Computed values

Al$_{2}$Ga$_{2}$Au$_{3}$CuTe$_{8}$ (P2) by r2SCAN+rVV10 → r2SCAN-BTE phonon thermal conductivity at room temperature, maximised over all directions 0.92 W/(m K)